Simulation summary

Compound, Case, Functional, Remark, Result
non-crystalline Ga-Zn oxide of metal composition Ga:Zn = 2:1, "O atom (bonded to 1 Ga and 2 Zn; 3.16 Å from the defect) at an O vacancy (charge +2; the missing O was bonded to 3 Ga; nearest metals Ga at 1.9 Å, Ga at 1.9 Å, Ga at 2.1 Å, Ga at 3.2 Å and Zn at 3.5 Å)", LAK on r2SCAN geometries, such values missed their lab check; a learned potential made the glass; includes a lasting rearrangement of the glass, quadrupole coupling C_Q of ¹⁷O 5.11 MHz
amorphous indium gallium zinc oxide with an atomic ratio of In:Ga:Zn = 5:1:3, "O atom (bonded to 3 In and 1 Zn; 2.77 Å from the defect) at two interstitial H from a split H2 (charge 0; as one H on metal and a hydroxyl; the metals nearest to either H are Zn at 1.7 Å, Zn at 2.0 Å, In at 2.5 Å, In at 2.6 Å and In at 2.6 Å)", DFT (r2SCAN), such values missed their lab check; a learned potential made the glass, quadrupole coupling C_Q of ¹⁷O -1.58 MHz; field-gradient asymmetry η 0.44